Zr$_{5}$Sn$_{3}$P (P6$_{3}$/mcm), r2SCAN structure; HSE06 + Boltzmann transport with a constant mean free path (remark: the same calculation in r2SCAN missed its lab check); apparent carrier density from the size of the mean Hall coefficient at 295 K: 1.06 ×10²² cm⁻³; Hall mobility at 295 K per nm of mean free path: 2.38 cm²/(V s)
mitrofanovite Pt3Te4 (R-3m), r2SCAN structure; HSE06 + Boltzmann transport with a constant mean free path (remark: the same calculation in r2SCAN missed its lab check; without dispersion, so weakly bound layers or chains may lie too far apart; so anisotropic that a polycrystal's value can lie far from the mean); apparent carrier density from the size of the mean Hall coefficient at 295 K: 1.46 ×10²² cm⁻³; Hall mobility at 295 K per nm of mean free path: 1.94 cm²/(V s)
LiPdAl$_{2}$ (Fm$\bar{3}$m), r2SCAN structure; HSE06 + Boltzmann transport with a constant mean free path (remark: the same calculation in r2SCAN missed its lab check); apparent carrier density from the size of the mean Hall coefficient at 295 K: 2.70 ×10²² cm⁻³; Hall mobility at 295 K per nm of mean free path: 2.15 cm²/(V s)
Hf$_{2}$CoP (P2$_{1}$/m), r2SCAN structure, axes b < a < c; r2SCAN + Boltzmann transport with a constant mean free path (remark: this method missed its lab check; the bands' parts of the mean Hall coefficient nearly cancel, so unequal scattering could change even its sign); apparent carrier density from the size of the mean Hall coefficient at 295 K: 15.0 ×10²² cm⁻³; Hall mobility at 295 K per nm of mean free path: 0.276 cm²/(V s)
rock-salt LuS (Fm$\bar{3}$m), r2SCAN structure; HSE06 + Boltzmann transport with a constant mean free path (remark: the same calculation in r2SCAN missed its lab check); apparent carrier density from the size of the mean Hall coefficient at 295 K: 3.29 ×10²² cm⁻³; Hall mobility at 295 K per nm of mean free path: 2.02 cm²/(V s)
TiGeSb (P4/nmm), r2SCAN structure; LAK + Boltzmann transport with a constant mean free path (remark: the same calculation in r2SCAN missed its lab check; so anisotropic that a polycrystal's value can lie far from the mean); apparent carrier density from the size of the mean Hall coefficient at 295 K: 1.85 ×10²² cm⁻³; Hall mobility at 295 K per nm of mean free path: 2.00 cm²/(V s)
L12 MgAg3 (Pm-3m), r2SCAN structure; PBEsol + Boltzmann transport with a constant mean free path (remark: the same calculation in r2SCAN missed its lab check); apparent carrier density from the size of the mean Hall coefficient at 295 K: 17.2 ×10²² cm⁻³; Hall mobility at 295 K per nm of mean free path: 0.418 cm²/(V s)
NbIr (Pmma), r2SCAN structure, axes b < c < a; LAK + Boltzmann transport with a constant mean free path (remark: the same calculation in r2SCAN missed its lab check); apparent carrier density from the size of the mean Hall coefficient at 295 K: 9.11 ×10²² cm⁻³; Hall mobility at 295 K per nm of mean free path: 0.811 cm²/(V s)
transjordanite (Ni$_{2}$P), r2SCAN structure; r2SCAN + Boltzmann transport with a constant mean free path (remark: this method missed its lab check); apparent carrier density from the size of the mean Hall coefficient at 295 K: 3.67 ×10²² cm⁻³; Hall mobility at 295 K per nm of mean free path: 1.41 cm²/(V s)
YZnSn$_{2}$ (P4/nmm), r2SCAN structure; HSE06 + Boltzmann transport with a constant mean free path (remark: the same calculation in r2SCAN missed its lab check); apparent carrier density from the size of the mean Hall coefficient at 295 K: 1.86 ×10²² cm⁻³; Hall mobility at 295 K per nm of mean free path: 2.18 cm²/(V s)
CaRu$_{2}$Ge$_{2}$ (I4/mmm), r2SCAN structure; HSE06 + Boltzmann transport with a constant mean free path (remark: the same calculation in r2SCAN missed its lab check; so anisotropic that a polycrystal's value can lie far from the mean); apparent carrier density from the size of the mean Hall coefficient at 295 K: 0.668 ×10²² cm⁻³; Hall mobility at 295 K per nm of mean free path: 3.31 cm²/(V s)
BaSb$_{3}$ (C2/m), r2SCAN structure, axes c < b < a; HSE06 + Boltzmann transport with a constant mean free path (remark: the same calculation in r2SCAN missed its lab check; without dispersion, so weakly bound layers or chains may lie too far apart; its Fermi surface is small, so slight doping could change this greatly; the mean Hall coefficient's sign depends on the scattering that is assumed; so anisotropic that a polycrystal's value can lie far from the mean); apparent carrier density from the size of the mean Hall coefficient at 295 K: 0.193 ×10²² cm⁻³; Hall mobility at 295 K per nm of mean free path: 1.76 cm²/(V s)
KAg$_{2}$ (P6$_{3}$/mmc), r2SCAN structure; PBEsol + Boltzmann transport with a constant mean free path (remark: the same calculation in r2SCAN missed its lab check); apparent carrier density from the size of the mean Hall coefficient at 295 K: 2.99 ×10²² cm⁻³; Hall mobility at 295 K per nm of mean free path: 1.03 cm²/(V s)
CuSe2 (Pa-3), r2SCAN structure; PBEsol + Boltzmann transport with a constant mean free path (remark: the same calculation in r2SCAN missed its lab check); apparent carrier density from the size of the mean Hall coefficient at 295 K: 3.23 ×10²² cm⁻³; Hall mobility at 295 K per nm of mean free path: 1.27 cm²/(V s)
Zr3Rh5 (Cmcm), r2SCAN structure, axes b < c < a; LAK + Boltzmann transport with a constant mean free path (remark: the same calculation in r2SCAN missed its lab check); apparent carrier density from the size of the mean Hall coefficient at 295 K: 15.5 ×10²² cm⁻³; Hall mobility at 295 K per nm of mean free path: 0.159 cm²/(V s)
YIrSi$_{3}$ (I4mm), r2SCAN structure; LAK + Boltzmann transport with a constant mean free path (remark: the same calculation in r2SCAN missed its lab check); apparent carrier density from the size of the mean Hall coefficient at 295 K: 5.53 ×10²² cm⁻³; Hall mobility at 295 K per nm of mean free path: 0.560 cm²/(V s)